{"formula": "PtNi₅", "sg": "P2/m, #10", "case": "+0.75% uniaxial strain parallel to [010]", "xc": "MEAM (force field)", "strain energy per atom [meV/atom]": 0.557, "longitudinal stress in uniaxial tension (+) or compression (−) [GPa]": 1.992}
{"formula": "MgZn5O6", "sg": "R3", "case": "-1% biaxial strain in the (0001) plane", "xc": "MACE-MPA-0 (machine-learned potential)", "strain energy per atom [meV/atom]": 1.651, "average in-plane stress (tensile positive) [GPa]": -2.176}